Calculated properties

| Compound | Symmetry | System | Theory | Result |
|---|---|---|---|---|
| CdHgTe2 | R3m | using the PbCdTe2 cell parameters | PBE+D3(BJ) | mean nearest-neighbor separation 2.734 Å; average nearest-neighbor distance at the 4-coordinate Hg site 2.888 Å |
| Ni7PdSi8 | Pm | ε_biax = -1% in the (010) plane | PBE | calculated energy band gap 0.00 eV |
| delafossite CuScO2 | R-3m | - | PBE | conduction-band effective mass 0.66 m₀ |
| AlGa2P3 | C222 | - | PET-OMAD-S (machine-learned potential) | cell volume per atom 20.2 Å^3/atom |